Calculated properties

Pb2TeF2 (I4/mmm), (103) surface by DFT (r2SCAN) -> valence band maximum below the vacuum level 4.53 eV
rhombohedral MgNi(BO<sub>3</sub>)<sub>2</sub> (R-3, No. 148), (10-14) slab, without spin polarization by r2SCAN+U -> valence band maximum below the vacuum level 7.69 eV
orthorhombic YAlSeS<sub>2</sub> (Pnma, No. 62), (1 2 1) slab by r2SCAN+rVV10 -> valence band maximum below the vacuum level 6.02 eV
monoclinic La<sub>2</sub>Si<sub>2</sub>As<sub>2</sub>P<sub>3</sub>H (P2<sub>1</sub>, No. 4), (1 0 2) slab by DFT (r2SCAN) -> valence band maximum below the vacuum level 4.48 eV
tetragonal CsGa<sub>5</sub>Sb<sub>6</sub> (P4<sub>2</sub>/nnm, No. 134), (0 0 1) slab by r2SCAN+rVV10 -> valence band maximum below the vacuum level 1.72 eV
LiCa7Y2BiS4F16 (Cmmm), (010) surface by r2SCAN+rVV10 -> valence band maximum below the vacuum level 4.70 eV
wurtzite cadmium(II) selenide (P6<sub>3</sub>mc, No. 186), (10-10) slab by r2SCAN+rVV10 -> valence band maximum below the vacuum level 5.97 eV [lab value: CdSe (wurtzite, P63mc): ionisation energy = 6.5 eV]
monoclinic Cs<sub>3</sub>Sc(BO<sub>3</sub>)<sub>2</sub> (P2<sub>1</sub>, No. 4), (0 0 1) slab by DFT (r2SCAN) -> valence band maximum below the vacuum level 3.58 eV
monoclinic Ca<sub>2</sub>(O<sub>2</sub>)Cl<sub>2</sub> (C2/m, No. 12), (0 0 1) slab by r2SCAN+rVV10 -> valence band maximum below the vacuum level 7.66 eV
tetragonal germanium ditelluride (I4<sub>1</sub>/acd, No. 142), (1 1 2) slab by DFT (r2SCAN) -> valence band maximum below the vacuum level 5.31 eV
monoclinic YSeS (P2<sub>1</sub>/c, No. 14), (1 0 0) slab by DFT (r2SCAN) -> valence band maximum below the vacuum level 6.36 eV
TlPb2InSe4 (Cmmm), (021) surface by DFT (r2SCAN) -> valence band maximum below the vacuum level 4.83 eV
orthorhombic BaThTe<sub>3</sub> (Pnma, No. 62), (1 0 1) slab by DFT (r2SCAN) -> valence band maximum below the vacuum level 5.36 eV
chalcopyrite silver indium ditelluride, (1 1 0) slab by r2SCAN+rVV10 -> valence band maximum below the vacuum level 5.38 eV
HgGa2SiAs4 (I-4), (100) surface by DFT (r2SCAN) -> valence band maximum below the vacuum level 5.12 eV
CsCuO (Cmcm), (110) surface by r2SCAN+U -> valence band maximum below the vacuum level 2.05 eV
orthorhombic CaSb<sub>2</sub>S<sub>4</sub> (Pnma, No. 62), (1 0 2) slab by r2SCAN+rVV10 -> valence band maximum below the vacuum level 4.82 eV
monoclinic hafnium tungstate (C2/c, No. 15), (0 1 0) slab by DFT (r2SCAN) -> valence band maximum below the vacuum level 9.19 eV
B4 magnesium sulphide, (10-10) slab by r2SCAN+rVV10 -> valence band maximum below the vacuum level 6.59 eV
triclinic Tb<sub>4</sub>CoFeAlCrO<sub>12</sub> (P-1, No. 2), (1 -1 2) slab by r2SCAN+rVV10 (remark: 4f levels left out) -> valence band maximum below the vacuum level 5.40 eV
Cd2ZnTe3 (P42/mmc), (112) surface by r2SCAN+rVV10 -> valence band maximum below the vacuum level 5.57 eV
rhombohedral silver tantalate (R-3c, No. 167), (01-15) slab by DFT (r2SCAN) -> valence band maximum below the vacuum level 6.10 eV
trigonal MgZn<sub>2</sub>As<sub>2</sub> (P-3m1, No. 164), (10-11) slab by r2SCAN+rVV10 -> valence band maximum below the vacuum level 4.27 eV
hexagonal ErGaO<sub>3</sub>, (11-20) slab by DFT (r2SCAN) (remark: 4f levels left out) -> valence band maximum below the vacuum level 6.24 eV
orthorhombic BeGeN<sub>2</sub> (Pna2<sub>1</sub>, No. 33), (1 2 0) slab by r2SCAN+rVV10 -> valence band maximum below the vacuum level 5.53 eV
BaPb4O5 (P4/n), (001) surface by DFT (r2SCAN) -> valence band maximum below the vacuum level 3.94 eV
rhombohedral NaRhS<sub>2</sub> (R-3m, No. 166), (10-14) slab by DFT (r2SCAN) -> valence band maximum below the vacuum level 4.67 eV
LaGa2N3 (Cmc21), (110) surface by DFT (r2SCAN) -> valence band maximum below the vacuum level 3.43 eV
monoclinic HgZn<sub>2</sub>Te<sub>3</sub> (Cc, No. 9), (0 1 0) slab by DFT (r2SCAN) -> valence band maximum below the vacuum level 5.31 eV
thallium indium sulfide-II, (0001) slab by DFT (PBEsol) -> valence band maximum below the vacuum level 4.28 eV
triclinic GaZr<sub>2</sub>TaO<sub>8</sub> (P-1, No. 2), (2 1 1) slab by DFT (r2SCAN) -> valence band maximum below the vacuum level 7.43 eV
KScS2 (R-3m), (10-14) surface by r2SCAN+rVV10 -> valence band maximum below the vacuum level 4.94 eV